Calculated properties

ScPdSi [Pnma], r2SCAN structure, axes b < a < c by DFT-HSE06 → specific Sharvin conductance, (001) plane 0.226 ×10¹⁵ S/m², specific Sharvin conductance, (100) plane 0.282 ×10¹⁵ S/m², specific Sharvin conductance, (010) plane 0.613 ×10¹⁵ S/m², specific Sharvin conductance, (110) plane 0.534 ×10¹⁵ S/m², specific Sharvin conductance, (101) plane 0.275 ×10¹⁵ S/m², specific Sharvin conductance, (011) plane 0.548 ×10¹⁵ S/m²
gas-phase reaction AsMe2(CF3) → AsMe2 + CF3 by a collision-limit estimate on PBE0-D3(BJ) (remark: not checked against measurements) → log10 of the upper-bound first-order rate constant (s⁻¹) in the high-pressure limit at 200 °C -10.2, log10 of the upper-bound first-order rate constant (s⁻¹) in the high-pressure limit at 300 °C -5.1, log10 of the upper-bound first-order rate constant (s⁻¹) in the high-pressure limit at 400 °C -1.6
gas-phase dissociative ionization e⁻ + AsCl2(NHMe) → AsCl2⁺ + NHMe + 2 e⁻ by PBE0-D3(BJ)//ωB97X-D3(BJ) (remark: not checked against measurements) → 0 K thermochemical limit for the reaction 11.35 eV
baddeleyite-type hafnium oxide, N$_{i}$, charge +2, spin 1/2, about C1 symmetry, nucleus: O with 1 N at 1.36 Å and 3 Hf at 2.24 to 2.42 Å, 1.36 Å from the atom with the most spin by r2SCAN on HSE06 geometries (remark: in a test radical the isotropic part was over 25% off the all-electron value) → ¹⁷O isotropic hyperfine coupling constant -22.2 MHz, ¹⁷O anisotropic hfi parameter (A∥ − a)/2 -21.7 MHz